First-principles data

Y3Si5 in P-62c; r2SCAN; net moment: 0.00 μB per atom
Mo$_4$Nb$_3$Ti$_2$ in P$\bar{3}$m1; vdW-DF-cx; net moment: 0.00 μB per atom
Hg$_2$AcCa in Fm$\bar{3}$m; Ziman's formula (on r2SCAN's electron-phonon coupling, with PBEsol's spin-orbit correction); rise of the phonon-limited resistivity with temperature at 300 K in r2SCAN, with any correction for spin-orbit coupling: 0.339 % per K
BeZn$_3$Se$_4$ in I$\bar{4}$2m; an optimally tuned hybrid (PBE-based); tuned share of exact exchange at short range: 34.9 %; spread of the Wannier function that it's tuned on: 2.87 Å²
Zn$_3$K$_2$SiAs$_4$ in C222, temperature: 300, grain: 50, mass of: Zn, mass: 16.0; Boltzmann equation in r2SCAN, with Zn's mass set to 16; share of the lattice thermal conductivity that is tunnelling between modes at 300 K by the Boltzmann equation in r2SCAN, with one element's mass changed: 13.93 %; share of the heat-carrying phonons' scattering that is by four-phonon collisions at 300 K by the Boltzmann equation in r2SCAN, with one element's mass changed: 14.9 %; free path beyond which half of the heat is carried at 300 K by the Boltzmann equation in r2SCAN, with one element's mass changed: 8.5 nm; lattice thermal conductivity along a at 300 K by the Boltzmann equation in r2SCAN, with one element's mass changed: 2.44 W/(m K); lattice thermal conductivity along b at 300 K by the Boltzmann equation in r2SCAN, with one element's mass changed: 0.77 W/(m K); lattice thermal conductivity along c at 300 K by the Boltzmann equation in r2SCAN, with one element's mass changed: 2.42 W/(m K)
InBiSe$_3$ (100) surface in P2$_1$/m; r2SCAN+rVV10; surface energy: 0.28 J/m²
Sc$_4$C$_3$ in I$\bar{4}$3d; r2SCAN+rVV10; net moment: 0.00 μB per atom
L11 PdPt in R-3m; r2SCAN; bulk modulus: 210 GPa